First-principles data

With DFT-HSE06, we obtain for YNi2TaO6 in R3, no. 146 a theoretical density of 7.011 g/cm^3, a ⟨dNN⟩ of 2.010 Å, a unit cell dimension a of 5.260 Å, a c-axis lattice parameter of 14.33 Å and an avg. NN distance at the Y site (6 neighbors) of 2.267 Å.
With DFT-r2SCAN, we obtain for La2ZnSi in P4/mmm, no. 123 a Fermi-surface average of vF of 3.463 10⁵ m/s.
With GFN1-xTB (tight binding), we obtain for ordered In0.25Ga0.75N in R3m, no. 160 a mean atomic volume of 14 Å³/atom.
Calculations on Ba4Pd4Li3AuZn4 in R3m, no. 160 with PET-OMat-S (machine-learned potential) yield a mean atomic volume of 25 Å³/atom.